FeS6F2 in P-1, #2 by r2SCAN+rVV10 → electron DOS effective mass 2.0 m_0, effective DOS Nc (T = 300 K) 7.3e+19 cm^-3, separation between the lowest conduction band and the next one of the same spin 0.38 eV, effective hole mass 12 m_0, density of states effective mass of holes 14 m_0, effective density of states in the valence band at 300 K 1.3e+21 cm^-3
YScP2 in R-3m by r2SCAN → reflectance at 450 nm 37 %, reflectance at 550 nm 38 %, reflectance at 633 nm 39 %, reflectance at 650 nm 39 %
NbYAsO in P4/nmm, #129 by r2SCAN → Y–O nearest-neighbor distance 2.25 angstrom, Nb–As nearest-neighbor distance 2.66 angstrom
YAg3S3 in R-3 by r2SCAN → mean Bader atomic volume of silver 19.8 Å³, mean Bader atomic volume of yttrium 14.4 Å³, mean Bader atomic volume of sulfur 25.5 Å³